crystal & symmetry & functional & γ_surf [J m-2] \\
\hline
Cd2ZnSe3(132) surface & No. 44 & r2SCAN+rVV10 & 0.49 \\